an Al vacancy in the interfacial region of pseudomorphic Al0.5Ga0.5N on GaN(0001) (1.6 Å deep on the Al0.5Ga0.5N side of interface 1 with Ga-polar (0001) GaN, 4 N neighbours) was studied in HSE06 (remark: one site in one model; this method missed its lab check), where its Fermi level position above the Al0.5Ga0.5N VBM where the stable charge state changes between -1 and -2 equals 2.07 eV, its Ec − E(-1/-2), Al0.5Ga0.5N equals 2.08 eV, its Fermi level position above the GaN VBM where the stable charge state changes between -2 and -3 equals 2.12 eV, its Ec − E(-2/-3), GaN equals 1.09 eV, its Fermi level position above the Al0.5Ga0.5N VBM where the stable charge state changes between -2 and -3 equals 2.44 eV and its Ec − E(-2/-3), Al0.5Ga0.5N equals 1.71 eV.